First-principles data

1. MoSeS, sheet: DFT (PBE) mean distance to the nearest neighbour 2.452 Å, height between the outermost atoms 3.444 Å, lattice constant a 5.621 Å, mean distance from Se to its 3 nearest neighbours 2.543 Å, mean distance from S to its 3 nearest neighbours 2.409 Å
2. O8 Si1 Sn1 Zr2 (I4̄m2, No. 119), (1 0 0) face, 3.4 Å film: DFT (PBE) mean distance to the nearest neighbour 1.854 Å, distance between the film's outermost nuclei 2.777 Å, shortest distance between two atoms 1.621 Å